Simulation summary

r²SCAN+rVV10 gives the band of the symmetric N-H stretch of NH2 bonded to Hf (one mode per cell) at the reacting site after the step O-HfI3* + NH3 → O-HfI2(NH2)* + HI (earlier: HfI4 binds at O-H and loses I as HI) on hydroxylated (101) face of α-cristobalite SiO2 with 4.9 OH nm⁻² present as single silanols (slab model with a cell area of 1.6 nm²) (remark: such values missed their lab check in r2SCAN+rVV10; the product may have lower forms) a harmonic wavenumber of 3475 cm-1, an anharmonic wavenumber (Morse estimate) of 3318 cm-1 and a harmonic wavenumber with D in place of H of 2513 cm-1.